Simulation summary

Co2TcO4(OH)3 (space group R-3, no. 148)
functional: r2SCAN+U+rVV10
calculated electronic band gap: 1.71 eV